Calculated properties

| Compound | System | Functional | Remark | Result |
|---|---|---|---|---|
| clean (100)-oriented TiN surface | reaction Ru(acac)2(CO)2 → C12H13O6Ru* + H* (by C-H scission, with the H going to the surface's N; Ru(acac)2(CO)2 = bis(acetylacetonato)dicarbonylruthenium) at a full inhibitor layer of bis(dimethylamino)dimethylsilane (bound by SiMe2(NMe2)2 → SiC4H12N* + C2H6N*; 1.1 per nm²), less one molecule per cell,, surface cell area 1.78 nm² | rev-vdW-DF2//r2SCAN+rVV10 | not checked against measurements | apparent barrier (transition state vs. separated reactants) -2.35 eV; activation barrier from the adsorbed state 1.13 eV; transition-state energy difference between the inhibited and uninhibited surfaces (inhibited − uninhibited, each at its best site) -0.82 eV; reaction energy before product desorption, relative to the separated reactants -2.55 eV |
| amorphous HfO2 with 6.7 OH per nm² | reaction O-[C3H9Si]* + Hf(NO3)4 → O-Hf(NO3)3* + [C3H9Si]NO3 at a full inhibitor layer of (dimethylamino)trimethylsilane (bound by SiMe3(NMe2) + H* → SiC3H9* + C2H7N; 2.5 per nm²), 1.19 nm² cell, gas at 10 Pa | transition-state theory on HSE06-D3(BJ)//r2SCAN+rVV10 | not checked against measurements; one patch of a glass that a learned potential made; with estimated vibrations | log10 of the first-order rate constant for reaction of the adsorbed species, in s⁻¹, at 250 °C -11.3 |
| bare W(110) slab | reaction [C3H5O]* + MoCl5 → Cl* + [C3H5O]MoCl4 at a full inhibitor layer of acetone (bound by acetone → C3H5O* + ½ H2; 4.7 per nm²), 1.48 nm² slab cell, gas phase at 10 Pa | transition-state theory on rev-vdW-DF2//r2SCAN+rVV10 | not checked against measurements; each molecule is taken to wait as the bound ion; from a constrained structure, not a true saddle; the adsorbed precursor is ionized, so this holds only at about one per cell; the top may be a constrained point on the way into the layer; with estimated vibrations | activation energy of the reaction from the adsorbed state, from the local Arrhenius slope at 400 °C 1.39 eV; log10 of the first-order rate constant for reaction of the adsorbed species, in s⁻¹, at 400 °C 1.7 |
| bare Ru(0001) slab | bis(ethylcyclopentadienyl)ruthenium adsorbed on a full inhibitor layer of FC6H4NH2 (bound by FC6H4NH2 → C6H5NF* + ½ H2; 2.5 per nm²), 1.57 nm² slab cell, gas phase at 10 Pa | transition-state theory on rev-vdW-DF2//r2SCAN+rVV10 | not checked against measurements; with estimated vibrations | base-10 logarithm of the equilibrium fractional coverage of the intact adsorbate at 250 °C, without reactions -8.0 |
| amorphous SiO2 with 4.1 OH per nm² | reaction O-H* + SiH2I2 → O-SiH2I* + HI at a full inhibitor layer of (dimethylamino)trimethylsilane (bound by SiMe3(NMe2) + H* → SiC3H9* + C2H7N; 2.8 per nm²), 1.45 nm² cell | r2SCAN+rVV10 | one patch of a glass that a learned potential made; the slab has a lower form | TS bond length of the reacting H–I pair 2.33 Å; TS bond length of the reacting Si–O pair 1.88 Å; TS bond length of the reacting O–H pair 1.00 Å; TS bond length of the reacting Si–I pair 2.84 Å |
| bare Cu(100) slab | reaction Ru(tmm)(CO)3 → Ru(tmm)(CO)2* + CO* (Ru(tmm)(CO)3 = tricarbonyl(trimethylenemethane)ruthenium) at a full inhibitor layer of (dimethylamino)trimethylsilane (bound by SiMe3(NMe2) → SiC5H14N* + ½ H2; 2.0 per nm²), less one molecule per cell,, surface cell area 1.01 nm² | optB88-vdW//r2SCAN+rVV10 | not checked against measurements | apparent barrier (transition state vs. separated reactants) -0.61 eV; activation barrier from the adsorbed state 0.24 eV; transition-state energy difference between the inhibited and uninhibited surfaces (inhibited − uninhibited, each at its best site) -0.14 eV; reaction energy before product desorption, relative to the separated reactants -1.39 eV |